Simulation summary

According to revPBE, a hexagonal InMg5(10-10) slab (space group P-62m, No. 189) (14.4 Å slab) has an electron work function of 2.86 eV.

At the PBE+D3(BJ) level, a freestanding sheet of trigonal SnHgSe3 (space group P3m1, No. 156) (layer number N = 1) (remark: doubtful) shows an electron work function of 5.88 eV.

According to DFT-PBE, a tetragonal Hf5C2N3(110) slab (space group I4/mmm, No. 139) (6.8 Å slab) has an electron work function of 2.72 eV.

At the DFT (LDA) level, a hexagonal Ni3Co(0001) slab (space group P63/mmc, No. 194) (6.0 Å slab) shows an electron work function of 5.32 eV.

At the DFT (LDA) level, a tetragonal Au2Y3(100) slab (space group P4/mbm, No. 127) (8.0 Å slab) shows an electron work function of 3.65 eV.

At the DFT-r2SCAN level, an orthorhombic Ni3Ta(100) slab (space group Pmmn, No. 59) (8.5 Å slab) shows an electron work function of 4.86 eV.

At the DFT-PBEsol level, a rhombohedral In4Te3(10-11) slab (space group R-3m, No. 166) (11.1 Å slab) shows an electron work function of 4.23 eV.

At the DFT-PBEsol level, a (010)-oriented slab of NiPtSi2 (thickness ≈ 12 Å, indices referred to the ordered cell, Pd substituted for the outermost Pt) shows an electron work function of 4.43 eV.